Calculated properties

| Crystal | Case | Functional | Y–O interatomic distance (central atom to ligand) [angstrom] | Smallest ∠(O–Y–O) [°] | Largest ∠O–Y–O [°] |
|---|---|---|---|---|---|
| gaseous Y(OEt)3 | name: triethoxoyttrium | ωB97X-D3(BJ) | 2.038 | 119 | 120 |